Compound  Symmetry  Case  Method  Remark  Result
alpha-alumina  R-3c, rhombohedral  pair made of a F atom occupying an O lattice site and a C atom occupying an Al lattice site, charge +3, spin 1/2, about C1 symmetry, nucleus: Al with 5 O at 1.80 to 1.92 Å, 1.9 Å from the atom with the most spin  HSE06  -  quadrupole coupling eQVzz/h of ²⁷Al -5.57 MHz; field-gradient asymmetry η 0.85; net spin on the atom (in its Voronoi cell) -0.004 electrons; net s spin on the atom (in its PAW sphere) -0.002 electrons; net p spin on the atom (in its PAW sphere) -0.004 electrons
Si(001)-(2×1):Cl surface, apart from the reacting sites  -  reaction PH2C(CH3)3(g) → PH2* + C(CH3)3* (dissociative adsorption) at the two atoms of one dimer (bare Si and bare Si), 2.36 nm² slab cell  r2SCAN+rVV10  -  length of the new P-Si bond in the product 2.27 Å; length of the new C-Si bond in the product 1.93 Å
zinc-blende ZnSe  -  pair made of an interstitial H atom and an Al atom occupying a Zn lattice site, charge 0, C3v symmetry, atom: the defect's Al, with 1 H and 4 Se as neighbours  r2SCAN  -  on-site force constant (stiffest axis, with all other atoms held) 11.1 eV/Å²; on-site force constant (middle axis, with all other atoms held) 10.5 eV/Å²; on-site force constant (softest axis, with all other atoms held) 10.4 eV/Å²
clean m-HfO2(-111)  -  Hf atom (bonded to 4 I, and to 2 O of the surface) of intact adsorbed HfI4, adsorbate coverage of 0.76 per nm²  r2SCAN ΔSCF on r2SCAN+rVV10 geometries  its lab check passed, but had no case like this; its calibration, in a metal, may not carry over; less sure for a transition metal in a compound  core-level Hf 4f7/2 binding energy (from the vacuum level of the adsorbate-free surface, calibrated to one measured line) 21.87 eV
α-cristobalite SiO2(101) with a single-silanol density of 4.9 nm⁻²  -  band of the C-C stretch of CH3 bonded to C (the lower in wavenumber of 2 such; one mode per cell) at the reacting site after the step O-HfCl3* + iPrOH → O-HfCl2(OiPr)* + HCl (earlier: HfCl4 binds at O-H and loses Cl as HCl), lateral cell size 1.6 nm²  r2SCAN+rVV10  not checked against measurements; the product may have lower forms  infrared intensity (per cell, field normal to the surface) 0.0 km/mol
RhH(PF3)4(g) + 1/4 O2(g) -> Rh(s) + 4 PF3(g) + 1/2 H2O(g)  -  -  r2SCAN+rVV10//rev-vdW-DF2  this method missed its lab check, putting depositions too far uphill  electronic reaction energy 1.54 eV; reaction free energy with each gas at 1 bar (200 °C) -1.06 eV; reaction free energy with each gas at 1 bar (300 °C) -1.56 eV; reaction free energy with each gas at 1 bar (400 °C) -2.06 eV
NH3-promoted aqueous-phase hydrolysis of the Si-O linkage in the Si(OSiH3)3-OH cluster representing SiO2  -  plus 3 explicit H2O, etchant conc. 1 M, proceeding associatively  LC-ωPBE-D3(BJ)/SMD//B3LYP-D4  this method missed its lab check; a structure keeps a stray imaginary mode  Gibbs energy of the third intermediate relative to the separated reactants (adduct, 25 °C) 47.8 kJ/mol
H-decorated V_O near the interface between amorphous Al2O3 and the (-201) face of β-Ga2O3  -  at a depth of 3.1 Å in amorphous Al2O3 from interface 1  r2SCAN  one site in one model; the passivant doesn't stay bonded at the defect; its depth differs with its charge; this method missed its lab check  O-H bond length (charge state +3) 0.983 Å; harmonic O-H stretch wavenumber (charge state +3) 3408 cm-1; anharmonic O-H stretch wavenumber (charge state +3) 3146 cm-1; harmonic O-D stretch wavenumber (charge state +3) 2481 cm-1; anharmonic O-D stretch wavenumber (charge state +3) 2344 cm-1